Calculated properties

We ran r2SCAN on WMnB4 (R-3m, No. 166) and found that its volume is 8.5 Å³/atom.